Simulation summary

Q: What does r²SCAN+rVV10 give for monoclinic (P21/c) HfO2 with Ti on 12.5% of the cation sites (clamped to the polar phase's (111) plane at -2% biaxial strain, in its own lowest orientation, one quasi-random Hf28Ti4O64 cell) (remark: not checked against measurements; the monoclinic phase is strongly distorted)?
A: The average clamped static dielectric constant is 27.4, the static permittivity normal to the film at fixed strain, with its long axis at about 55° to the film's normal, its twofold axis at about 55° to the film's normal and the normal within its acute angle is 27.8, the mean optical dielectric constant is 4.80, the lowest principal static dielectric constant at constant strain is 15.6, the middle eigenvalue of the static dielectric tensor at fixed strain is 24.7 and the maximum principal value of the clamped static dielectric tensor (constant strain) is 41.8.

Q: What does r²SCAN+rVV10 give for layered hexagonal GaN doped with 33.3 cat% In, held flat (clamped to the wurtzite phase's (0001) plane at 0% biaxial strain, one quasi-random Ga32In16N48 cell)?
A: The cell volume divided by the number of cation sites is 24.77 Å³, the ratio of the c to the a lattice parameter is 1.599 and the mean in-plane stress (tensile positive) is -15.8 GPa.

Q: What does HSE06 on r²SCAN geometries give for InGaZnO4 (R3m) with Si on 11.1% of the In sites (1.4×10²¹ cm⁻³) (crystal with Ga and Zn in separate layers, periodic array of neutral dopants, at the undoped r2SCAN lattice, no spin-orbit coupling) (remark: not checked against measurements)?
A: The Fermi energy above the conduction band edge for jellium doping of the pure host to the same electron density is 1.374 eV.

Task: estimate the BEEF-vdW on rescaled rev-vdW-DF2 geometries result for Si substituting for one Co atom at a depth of 0.1 Å in Co/Si-terminated CoSi(100) (remark: the same calculation in rev-vdW-DF2 missed its lab check on pure metals; run without spin, though it may be magnetic).
Answer: segregation energy relative to the equivalent site 4.3 Å below the surface (negative if this site is favored) -1.95 eV

Task: estimate the harmonic transition-state theory on RPBE//rev-vdW-DF2 result for the decomposition step of surface-bound cyclic CH2CH2CH2CH2CH2CH2 to cyclic CH2CH2CH2CH2CH2CH plus adsorbed H on Cu(111) (remark: the reactant is unbound in this method, so this means little).
Answer: log10 of the forward rate constant in s⁻¹ at 200 °C -4.9, log10 of the forward rate constant in s⁻¹ at 300 °C -1.9 and log10 of the forward rate constant in s⁻¹ at 400 °C 0.2

Task: estimate the DFT-HSE06 result for a N_i center in β-Si3N4 (charge -2, spin 1/2, about C1 symmetry, nucleus: Si with 5 N at 1.75 to 1.89 Å, 1.83 Å from the atom with the most spin) (remark: this charge is never the stable one).
Answer: atomic spin population (Voronoi partitioning) 0.005 electrons, integrated s spin density inside the atomic PAW sphere -0.001 electrons and integrated d spin density inside the atomic PAW sphere 0.005 electrons

Q: What does LAK ΔSCF on r²SCAN geometries give for a metal with a share of the trapped electrons at interstitial H (charge -1; with two electrons trapped on metals) in amorphous InGaZnO4 of low density (5.24 g/cm³) (remark: not checked against measurements; a learned potential made the glass; most sites include a lasting rearrangement of the glass; most sites are probably less stable than at charge +1)?
A: The 1-standard-deviation spread of the Ga 2p XPS chemical shift over the 10 sites at which that atom is gallium is 0.19 eV.

Task: estimate the scalar-relativistic LDA result for an isolated system of one neutral boron atom and one neutral argon atom (lowest electronic state found, relative to the separate atoms) (remark: not checked against measurements).
Answer: E_int at R = 1.3 Å 6.786 eV, E_int at R = 1.4 Å 4.425 eV, E_int at R = 1.5 Å 2.946 eV, E_int at R = 1.6 Å 1.990 eV, E_int at R = 1.8 Å 0.902 eV and E_int at R = 2 Å 0.354 eV

Task: estimate the ωB97M-V//ωB97X-D3(BJ) result for the gas-phase dissociation SiF(OMe)⁺ → Si(OMe)⁺ + F (remark: not checked against measurements).
Answer: dissociation energy D_0 3.05 eV

Q: What does DFT-r2SCAN give for the nitrogen recoil atom in AlN in P63mc, no. 186 (wurtzite structure, bonded to 4 Al, 192-atom cell at 0 K, kicked about 3° off [000-1], 3° from pointing at a bonded neighbour, on a line that passes 0.1 Å from the Al atom 1.9 Å ahead, one trajectory after a recoil of 117 eV) (remark: not checked against measurements)?
A: The stored energy E_stored of the displacement damage after structural relaxation is 11.99 eV.

Q: What does r²SCAN+rVV10 give for a surface Si atom (bonded to 3 Si, and to C of the adsorbate; 1.9 Å below the adsorbate-free surface's top heavy atom) beside reacted AlEt3 (split into C4H10AlCl (with Cl from the slab, with no bond to the surface) and C2H5 (on Si)) on Si(100)-(2×1):Cl with Cl–Si–Si–Cl dimers (coverage 0.85 per nm²) (remark: other products may be lower)?
A: The lower end of the Si–Si bond-length range is 2.37 Å, the max. Si-Si bond distance is 2.40 Å and the Si(surface)-C(adsorbate) bond distance is 1.88 Å.

Q: What does LAK + defect scattering theory give for an Al_Si center in TiSi2 in Fddd, no. 70 (with a the shortest axis and c the longest) (remark: not checked against measurements)?
A: The average residual resistivity per at.% over crystal directions, dilute limit is 2.75 μΩ cm per at.%.